First-principles data

the gas-phase dissociative electron attachment e⁻ + ScCl2(NEtMe) → ScCl(NEtMe) + Cl⁻ by B2GP-PLYP-D3(BJ)//ωB97X-D3(BJ) (remark: not checked against measurements) -> 0 K thermochemical threshold energy 1.90 eV
gas-phase dissociative electron attachment e⁻ + MoMeCl4 → MoCl4⁻ + CH3 by CCSD(T)//ωB97X-D3(BJ) (remark: not checked against measurements; some of this molecule's thresholds have a large triples correction) -> 0 K thermochemical threshold energy -1.78 eV
gas-phase ion-pair formation e⁻ + Si(NHtBu)2 → Si(NHtBu)⁻ + NHtBu⁺ (rearranged) + e⁻ by B2GP-PLYP-D3(BJ)//ωB97X-D3(BJ) (remark: not checked against measurements; a ground state's spin is unsure) -> 0 K thermochemical threshold energy 8.87 eV
gas-phase dissociative ionization e⁻ + GeCpMe3 → GeMe3⁺ + Cp + 2 e⁻ by PBE0-D3(BJ)//ωB97X-D3(BJ) (remark: not checked against measurements) -> 0 K thermochemical threshold energy 8.97 eV
the gas-phase dissociative electron attachment e⁻ + AlCl3(NCMe) → AlCl2(NCMe)⁻ (as loosely held pieces) + Cl, NCMe: acetonitrile by CCSD(T)//ωB97X-D3(BJ) (remark: not checked against measurements) -> 0 K thermochemical threshold energy 3.35 eV
the gas-phase dissociative electron attachment e⁻ + tBuNH2 → CH3C(CH2)(CH3)NH2⁻ + H, parent molecule: tert-butylamine by CCSD(T)//ωB97X-D3(BJ) (remark: not checked against measurements) -> 0 K thermochemical threshold energy 4.01 eV
gas-phase dissociative ionization e⁻ + Ti(OtBu) → Ti + OtBu⁺ (rearranged) + 2 e⁻ by B2GP-PLYP-D3(BJ)//ωB97X-D3(BJ) (remark: not checked against measurements; a ground state's spin is unsure; spin-contaminated) -> 0 K thermochemical threshold energy 9.79 eV
Y–O bond cleavage on electron attachment to gas-phase YO giving O⁻ and neutral Y by B2GP-PLYP-D3(BJ)//ωB97X-D3(BJ) (remark: not checked against measurements; an atom's spin-orbit lowering may be too small) -> 0 K thermochemical threshold energy 5.84 eV
SiH2N⁻ + H fragmentation pathway of electron attachment to an isolated SiH2=NH molecule, parent molecule: silanimine by ωB97M-V//ωB97X-D3(BJ) (remark: not checked against measurements) -> 0 K thermochemical threshold energy 2.97 eV
gas-phase ion-pair formation e⁻ + Al(nPr)Cl2 → AlCl2⁻ + nPr⁺ (rearranged) + e⁻ by r2SCAN-D4//ωB97X-D3(BJ) (remark: not checked against measurements) -> 0 K thermochemical threshold energy 8.23 eV
gas-phase dissociative electron attachment e⁻ + TiEtCl → TiEt⁻ + Cl by r2SCAN-D4//ωB97X-D3(BJ) (remark: not checked against measurements) -> 0 K thermochemical threshold energy 4.53 eV
gas-phase electron-impact dissociative ionization e + NH2Cl → NH2⁺ + Cl + 2e by r2SCAN-D4//ωB97X-D3(BJ) (remark: not checked against measurements) -> 0 K thermochemical threshold energy 13.53 eV
the gas-phase dissociative ionization e⁻ + SiMe(OEt)3 → Si(OEt)3 + CH3⁺ + 2 e⁻ by ωB97M-V//ωB97X-D3(BJ) (remark: not checked against measurements) -> 0 K thermochemical threshold energy 13.98 eV
the gas-phase dissociative electron attachment e⁻ + GeH2(PMe3) → GeH(PMe3) + H⁻ by ωB97M-V//ωB97X-D3(BJ) (remark: not checked against measurements) -> 0 K thermochemical threshold energy 2.19 eV
gas-phase dissociative electron attachment e⁻ + AlH3(NHMe2) → AlH2(NHMe2) + H⁻ by CCSD(T)//ωB97X-D3(BJ) (remark: not checked against measurements) -> 0 K thermochemical threshold energy 3.02 eV
gas-phase ion-pair formation e⁻ + PGMEA → CH3CHOC(O)CH3⁺ + CH2OMe⁻ (rearranged) + e⁻, parent molecule: 1-methoxy-2-propyl acetate by B2GP-PLYP-D3(BJ)//ωB97X-D3(BJ) (remark: not checked against measurements) -> 0 K thermochemical threshold energy 8.33 eV
dissociative (e,2e) ionization of gas-phase SiCl3(NH2) to NH2⁺ and neutral SiCl3 by PBE0-D3(BJ)//ωB97X-D3(BJ) (remark: not checked against measurements) -> 0 K thermochemical threshold energy 15.58 eV
gas-phase dissociative ionization e⁻ + ZnEt2(AsH3) → ZnEt(AsH3) + C2H5⁺ + 2 e⁻ by B2GP-PLYP-D3(BJ)//ωB97X-D3(BJ) (remark: not checked against measurements) -> 0 K thermochemical threshold energy 10.88 eV
gas-phase dissociative electron attachment e⁻ + GeHMe2 → GeHMe + CH3⁻ by B2GP-PLYP-D3(BJ)//ωB97X-D3(BJ) (remark: not checked against measurements) -> 0 K thermochemical threshold energy 2.17 eV
gas-phase ion-pair formation e⁻ + CuCl(py) → CuCl⁻ + pyridine⁺ + e⁻, py: pyridine by r2SCAN-D4//ωB97X-D3(BJ) (remark: not checked against measurements) -> 0 K thermochemical threshold energy 9.46 eV
the gas-phase ion-pair formation e⁻ + AsH2(NEt2) → AsH(NEt2)⁺ + H⁻ + e⁻ by CCSD(T)//ωB97X-D3(BJ) (remark: not checked against measurements) -> 0 K thermochemical threshold energy 8.60 eV
dissociative electron attachment to gas-phase SiH(NSi2H6) producing SiH⁻ and NSi2H6 by ωB97M-V//ωB97X-D3(BJ) (remark: not checked against measurements) -> 0 K thermochemical threshold energy 3.55 eV
the gas-phase dissociative electron attachment e⁻ + SnCl2(NMe3) → SnCl(NMe3)⁻ (as loosely held pieces) + Cl by PBE0-D3(BJ)//ωB97X-D3(BJ) (remark: not checked against measurements) -> 0 K thermochemical threshold energy 3.46 eV
gas-phase DEA reaction MoF(NH2) + e⁻ → Mo(NH2) + F⁻ by ωB97M-V//ωB97X-D3(BJ) (remark: not checked against measurements; a structure keeps a stray imaginary mode) -> 0 K thermochemical threshold energy 2.25 eV
dissociative (e,2e) ionization of gas-phase IrH(PF3)3 to PF3⁺ and neutral IrH(PF3)2 by PBE0-D3(BJ)//ωB97X-D3(BJ) (remark: not checked against measurements) -> 0 K thermochemical threshold energy 13.44 eV
gas-phase ion-pair formation e⁻ + GaPhCl2 → GaPhCl⁺ + Cl⁻ + e⁻ by ωB97M-V//ωB97X-D3(BJ) (remark: not checked against measurements) -> 0 K thermochemical threshold energy 7.61 eV
the gas-phase dissociative ionization e⁻ + SeCl(OiPr) → Se(OiPr) + Cl⁺ + 2 e⁻ by PBE0-D3(BJ)//ωB97X-D3(BJ) (remark: not checked against measurements) -> 0 K thermochemical threshold energy 15.64 eV
the gas-phase dissociative electron attachment e⁻ + SnS2 → SnS⁻ + S by r2SCAN-D4//ωB97X-D3(BJ) (remark: not checked against measurements) -> 0 K thermochemical threshold energy 1.46 eV
the gas-phase ion-pair formation e⁻ + SiF3(O2CH) → SiF3⁻ + O2CH⁺ (rearranged) + e⁻ by r2SCAN-D4//ωB97X-D3(BJ) (remark: not checked against measurements) -> 0 K thermochemical threshold energy 10.63 eV
gas-phase DEA reaction GeH2F + e⁻ → GeH2 + F⁻ by B2GP-PLYP-D3(BJ)//ωB97X-D3(BJ) (remark: not checked against measurements) -> 0 K thermochemical threshold energy 0.89 eV
electron-induced breakup of a free CrO2H2 molecule into structurally rearranged Cr(O)H2⁺, a neutral oxygen atom and 2 outgoing electrons by PBE0-D3(BJ)//ωB97X-D3(BJ) (remark: not checked against measurements; the double hybrid and the other functionals disagree) -> 0 K thermochemical threshold energy 12.47 eV
I⁻ + BBrI⁺ ion-pair channel of gas-phase BBrI2 under electron impact by PBE0-D3(BJ)//ωB97X-D3(BJ) (remark: not checked against measurements) -> 0 K thermochemical threshold energy 7.42 eV